Simulation summary

## Cu2O(100) surface bearing 5.6 bridging OH groups per nm², representing the native oxide of copper, reaction C4H12NOSi* + H* → C4H13NOSi at a full inhibitor layer of bis(dimethylamino)dimethylsilane (bound by SiMe2(NMe2)2 + H* → SiC4H12N* + C2H7N; 1.4 per nm²), lateral cell area: 1.43 nm²
transition-state theory on rev-vdW-DF2//r²SCAN+rVV10 results
remark: r2SCAN+rVV10 missed its lab check on layers' densities and losses; its electronic state is in doubt
Arrhenius activation energy of desorption of the gaseous product (250 °C): 1.27 eV
log10 of the rate constant of desorption of the gaseous product in s⁻¹ (250 °C): 7.5